DFT results

| Formula | System | Functional | Remark | Result |
|---|---|---|---|---|
| wurtzite-type Al0.75Sc0.25N with gadolinium substituted on 16.7% of the cation sites | stress-free, one Al28Sc12Gd8N48 SQS, most favourable unconstrained ferroelectric reversal path identified in a cell of 48 f.u. | GGA-PBEsol | not checked against measurements | polarization switching barrier 45.4 meV per formula unit |
| V_O in amorphous In-Zn-O (In:Zn = 2:1 at. ratio) | 168-atom supercell, sample 5 | DD-PBE0 | a learned potential made the glass; not checked against measurements; corrected for the glass's own relaxation | minimax barrier for long-range diffusion starting at the lowest-energy site, charge state +2 1.07 eV |
| wurtzite GaN alloyed with Zn and Hf at 16.7% and 16.7% of the cation sites, respectively | (0001) growth plane, 0% biaxial strain, one quasi-random Ga32Zn8Hf8N48 simulation cell, free of domain walls | GGA-PBEsol | not checked against measurements | piezoelectric modulus e33 1.57 C/m²; piezoelectric modulus e31 -0.50 C/m²; piezoelectric modulus e15 -0.26 C/m²; effective piezoelectric stress coefficient e31,f of a clamped film -1.18 C/m² |
| free pair of neutral cobalt and iodine atoms | in the lowest electronic state located | scalar-relativistic r2SCAN | - | energy of the highest occupied orbital at an internuclear distance of 1.3 Å -5.60 eV; energy of the highest occupied orbital at an internuclear distance of 1.4 Å -4.98 eV; energy of the highest occupied orbital at an internuclear distance of 1.5 Å -4.51 eV; energy of the highest occupied orbital at an internuclear distance of 1.6 Å -4.79 eV; energy of the highest occupied orbital at an internuclear distance of 1.8 Å -4.69 eV; energy of the highest occupied orbital at an internuclear distance of 2 Å -4.67 eV |
| dissociation of adsorbed SiCl3CH3 into SiCl2CH3* and Cl* on Si-terminated t-WSi2(112) (tetragonal) | - | harmonic transition-state theory on optB88-vdW//rev-vdW-DF2 | the same calculation in rev-vdW-DF2 missed its lab check on barriers | log10 of the forward rate coefficient in s⁻¹ at 200 °C 5.6; log10 of the forward rate coefficient in s⁻¹ at 300 °C 6.8; log10 of the forward rate coefficient in s⁻¹ at 400 °C 7.6; log10(k_rev/s⁻¹) at 300 °C, per site at unit coverages -4.9; log10 of the reaction probability per gas-surface collision at 300 °C -4.9 |
| dissociation of adsorbed SiH2F into SiHF* and H* on Si-terminated t-MoSi2(112) (tetragonal) | - | harmonic transition-state theory on rev-vdW-DF2 | this method missed its lab check on barriers; the path may rise further; only an estimate, as no saddle converged | log10 of the forward rate coefficient in s⁻¹ at 200 °C 7.0; log10 of the forward rate coefficient in s⁻¹ at 300 °C 7.9; log10 of the forward rate coefficient in s⁻¹ at 400 °C 8.5; log10(k_rev/s⁻¹) at 300 °C, per site at unit coverages 5.6 |
| amorphous In-Zn-O with In:Zn = 1:3 | O atom (bonded to 1 In and 3 Zn at 1.95 to 2.19 Å), quenched sample no. 1, free of defects | r2SCAN with semicore states | such values missed their lab check; a learned potential made the glass | oxygen-17 quadrupolar coupling C_Q 3.13 MHz |
| wurtzite Al0.67Sc0.33N(0001) capacitor with Hf(0001) electrodes under short-circuit boundary conditions | single-domain film of 8 cation layers, zigzag-chain ordering of the minority cation, hcp Hf coherently strained to the film | TASK on r2SCAN+rVV10 geometries | the same calculation in r2SCAN+rVV10 missed its lab check; an interface reacted; a band edge is near the Fermi level in r2SCAN+rVV10, so carriers may spill into the film; includes any change in the interface's bonding | Φ_n(P away from electrode) − Φ_n(P toward electrode) -0.82 eV |
| Na2Si2O5 in non-crystalline form | reaction Na-O + H2O → Na-OH + H-O of one molecule with one Na-O bond, one site picked for a low TS, d(Na–O) = 2.48 Å, CN(attacked Na) = 4 O, CN(leaving O) = 1 Si + 3 Na, angles to the bond at O = 96°, 120°, 121° | r2SCAN+rVV10 | this method missed its lab check on reaction energies; a learned potential made the glass; other bonds change too; the search is unsure in glasses with a metal; includes a lasting rearrangement of the glass | reaction energy ΔE referenced to the isolated molecule and the bare glass, negative if favorable -0.82 eV |
| Y2Si2O7 in non-crystalline form | reaction Y-O + H2O → Y-OH + H-O of one molecule with one Y-O bond, at one 2.26 Å bond picked for a low product, with the attacked Y bonded to 8 O, and the leaving O to 1 Si and 2 Y at angles of 98° and 141° to the bond, at the transition state | r2SCAN+rVV10 | a learned potential made the glass; other bonds change too; the attacked bond doesn't fully break; a higher saddle may lie on the way | net atomic charge on the attacked Y (Bader) 2.32 e; Bader charge of the leaving oxygen -1.52 e; Bader charge q of the O from the incoming molecule -1.33 e; net Bader charge on the transferring H 0.63 e |
| low-cristobalite SiO2(101) carrying 4.9 single silanol (≡Si–OH) sites per nm² | etch step (*O)3Si(CH3) + HF(g) → (*O)3SiF + CH4(g) (HF replacing CH3), simulation cell of 1.63 nm² | r2SCAN+rVV10 | - | slab HOMO energy vs. vacuum before the reaction step -7.98 eV; E_LUMO − E_vac of the slab before reaction -1.35 eV; outward dipole moment of the cell at the TS relative to the unreacted surface 0.01 e Å |
| amorphous InGaZnO4 of low density (5.24 g/cm³) | O atom (of a hydroxyl; neighbours Zn at 2.01 Å (which has 4 O), Zn at 2.10 Å (4 O), Zn at 2.19 Å (4 O); H at 0.988 Å; 0.99 Å from the defect) at interstitial H (charge -1; as a hydroxyl; nearest metals Zn at 2.4 Å, Zn at 2.5 Å, Zn at 2.6 Å, In at 3.1 Å and Ga at 3.3 Å) | HSE06 ΔSCF on r2SCAN geometries | a learned potential made the glass; metals trap two of the electrons, and in HSE06 such forms are almost never as stable as charge +1; includes a lasting rearrangement of the glass; without the cell's charged background, about 0.2 eV higher per unit of positive charge | O 1s core-level shift (CLS) from the mean O binding energy in the pristine film 0.98 eV |